First-principles data

According to PBE0-D3(BJ)//ωB97X-D3(BJ), the gas-phase dissociation SnCpMe3 → SnMe3 + Cp (remark: not checked against measurements) has a bond dissociation energy (BDE) at 0 K of 2.40 eV.
At the PBE0-D3(BJ)//ωB97X-D3(BJ) level, cleavage of the SiCl(NCO)–Cl bond in gas-phase SiCl₂(NCO) (remark: not checked against measurements) shows a bond dissociation energy (BDE) at 0 K of 3.04 eV.